formula, symmetry, case, functional, H adsorption energy (HSE06) [eV], N adsorption energy (HSE06) [eV], difference in adsorption energies (H minus N) at the HSE06 level [eV]
Y9In3N2, "P-3m1, no. 164", (0001) slab, the study of adsorption in HSE06 (starting from r2SCAN's structures), -1.35, -2.91, 1.57